crystal & system & functional & remark & result \\
\hline
an isolated pair of neutral Cs and La atoms & lowest electronic state found, spin-unrestricted & scalar-relativistic MP2 & unlike r2SCAN's & net unpaired electron count at an internuclear distance of 1.8 Å 2; net unpaired electron count at an internuclear distance of 3 Å 2 \\
a free-standing (111) film of 5 cation layers cut from polar orthorhombic (Pca21) ZrO2 & polar axis c, with 1 × (NH2⁻ added on the positive face and H⁺ added on the negative face) per 46 Å² cell & LDA on r²SCAN+rVV10 geometries & not checked against measurements; sensitive to the arrangement of H & vacuum level on the side the polarization points toward minus that on the opposite side 0.01 eV \\